AgIn₃As₂S₂ [P4̄m2, tetragonal] by optPBE-vdW (remark: without LO-TO splitting) => highest optical phonon frequency at Γ 266 cm⁻¹
CaReF6 [R-3] by PET-OMat-S (machine-learned potential) (remark: without LO-TO splitting) => highest optical phonon frequency at Γ 637 cm⁻¹
Ru₃IrNi₂ [P3m1, trigonal] by AM05 => formation enthalpy 0.05 eV per atom
Na2LiInBr2Cl4 [P1], +0.8% uniaxial strain along [100] by r2SCAN (remark: without LO-TO splitting) => highest optical phonon frequency at Γ 269 cm⁻¹
Ti3Ru [P4/mmm] by HSE06 (remark: doubtful: it includes the strain energy of another functional's geometry) => energy relative to the Immm phase 48.05 meV per atom
In₅Ga₂P₃As₄ [R3m, rhombohedral] by PBEsol => K_0 62 GPa
CaZn₃SSe₃ [P3m1, trigonal] by r2SCAN+D4 => harmonic mean of the directional hole effective masses 0.621 m0
hexagonal Fe₃Sn, +1.8% [112̄0]/[0001] shear strain by HISS => DOS within ~0.2 eV of E_F 0.296 states/eV per atom, spin polarisation in the vicinity of the Fermi level -24.11 %, largest atomic spin magnetic moment 3.112 Bohr magnetons, strain energy per atom -49.18 meV per atom, shear component of the stress tensor 1.234 GPa [measured: unstrained Fe3Sn (D0_19, P63/mmc): ordered moment 2.27 μB (for Fe, 77 K)]
LiLuSeTe [P3m1] by PBEsol => harmonic mean of the directional hole effective masses 0.307 m0, Voigt–Reuss–Hill shear modulus 11.27 GPa, polycrystalline Young's modulus (Hill) 30.79 GPa, C11 75.72 GPa, C12 25.30 GPa
Cr₂FeCo₃Ga₂C₂ [Fmmm, orthorhombic] by r2SCAN => Fe–neighbour distance averaged over the 2 closest atoms 1.907 angstrom
TiTeHI [R3m], on the lattice of TiSeHI by rVV10 => softest optical mode frequency at q = 0 (negative if unstable) 95.16 cm⁻¹
LaFeGa₅ [P4/mmm, tetragonal] by vdW-DF-cx (remark: not the ground state; doubtful) => formation enthalpy -0.39 eV per atom
ZnCP₂ [C2/m, monoclinic] by rVV10 => DOS within ~0.4 eV of E_F 0.385 states/eV per atom, Voigt–Reuss–Hill shear modulus 11.75 GPa, polycrystalline Young's modulus (Hill) 32.48 GPa, highest zone-center phonon frequency of the computed cell 1213 cm⁻¹, Poisson's ratio (Hill) 0.382
NbMo₃ [Immm, orthorhombic], under 8 GPa by PBEsol => DOS within ~0.2 eV of E_F 0.498 states/eV per atom, Fermi-surface average of v_F 7.634 10⁵ m/s
TiCo₂In [Fm3̄m, cubic], lattice fixed to that of HfCo₂In by r2SCAN (remark: doubtful; without LO-TO splitting) => highest optical phonon frequency at Γ 197 cm⁻¹
CdB₂SiO₆ [R3̄, rhombohedral] by DD-PBE0 => computed lowest direct band-gap energy E_dir 7.760 eV